First-principles data

Cs5SnP3 in P21/c, temperature: 300 | r2SCAN+rVV10 | LTC in the direction of easiest heat flow at 300 K from the phonon Boltzmann equation at the r2SCAN level 0.27 W/(m·K) | r2SCAN-BTE orientationally averaged lattice thermal conductivity at 300 K in the isotopically pure limit 0.26 W/(m·K) | proportion of heat-carrying phonon scattering due to four-phonon interactions in an r2SCAN BTE calculation at 300 K 18.4 % | r2SCAN BTE mean free path Λ_50 at 50% thermal conductivity accumulation at 300 K 3.2 nm | phononic thermal conductivity κ_ph parallel to the crystallographic a axis at 300 K from the BTE at the r2SCAN level 0.24 W/(m·K) | r2SCAN lattice thermal conductivity κ_L in the b direction at 300 K from the phonon Boltzmann equation 0.27 W/(m·K)
LiHf3B8 in P6/mmm, no. 191 | r2SCAN | magnetization M 0.00 Bohr magnetons per atom